When Cs3K3Te2SSe3 (space group R3, No. 146) is calculated with LDA (remark: doubtful: it includes the strain energy of another functional's geometry), the energy of mixing from CsKTeSe and CsKSSe in the P3m1 structure is 6.837 meV/atom.